Calculated properties

C15 LaRh2, DFT-r2SCAN optimised crystal structure by PBEsol + Boltzmann transport with a constant mean free path (remark: the same calculation in r2SCAN missed its lab check) => apparent carrier concentration from the magnitude of the mean Hall coefficient at 295 K 2.73 ×10²² cm⁻³, Hall-effect mobility at 295 K per nm of carrier mean free path 1.26 cm2/V·s
amorphous In-Ga-Zn oxide (In:Ga:Zn = 2:1:1), In atom (bonded to 6 O; 2.71 Å from the defect) at interstitial H (charge +1; as a hydroxyl; nearest metals Zn at 2.3 Å, In at 2.6 Å, In at 2.7 Å, In at 2.9 Å and In at 2.9 Å) by LAK on r2SCAN geometries (remark: such values missed their lab check, which had only other elements; a learned potential made the glass) => ¹¹⁵In quadrupole coupling C_Q (eQV_zz/h) 126 MHz
Y-doped layered hexagonal Al0.67Sc0.33N (8.33% of cation sites, layers held flat), film constrained in plane to the (0001) net of the wurtzite phase, equibiaxial strain 0%, alloy modeled by one Al28Sc16Y4N48 SQS by PBEsol (remark: the same calculation in HSE06 missed its lab check) => calculated band gap (counting any defect levels) 1.0 eV
NHNH adsorbed on the Ru(10-15) surface by rev-vdW-DF2 => zero-point energy change on adsorption (ΔZPE) 0.09 eV, total net Bader charge summed over the adsorbate atoms -0.60 e, ΔΦ_ads at an area of 1.35 nm² per adsorbate -0.33 eV, highest harmonic vibrational frequency of the adsorbate 3328 cm^-1